First-principles data

W [Pm-3n], Br trapped at a vacancy, the lowest of the inequivalent W sites, Br next to 10 W by DFT-r2SCAN (remark: not checked against measurements) -> binding energy of interstitial bromine to the vacancy excluding ZPE (positive for attraction) 7.85 eV, interstitial Br–vacancy binding energy including zero-point energy (positive = attractive) 7.87 eV
ruthenium aluminide (RuAl) [Pm-3m, #221], V_Ru–Br complex, Br adjacent to 8 Al and 6 Ru by r2SCAN+rVV10 on rescaled r2SCAN geometries (remark: not checked against measurements; the small cell strains the interstitial, raising its energy) -> binding energy of interstitial bromine to the vacancy excluding ZPE (positive for attraction) 5.37 eV, vacancy trap binding energy for the bromine interstitial (attraction positive, r2SCAN ZPVE included) 5.40 eV
titanium aluminide (TiAl) [P4/mmm, #123], V_Al–Br complex, Br adjacent to 8 Ti and 4 Al by DFT-r2SCAN (remark: not checked against measurements; run without spin, though r2SCAN would give the crystal moments) -> binding energy of interstitial bromine to the vacancy excluding ZPE (positive for attraction) 4.70 eV, interstitial Br–vacancy binding energy including zero-point energy (positive = attractive) 4.72 eV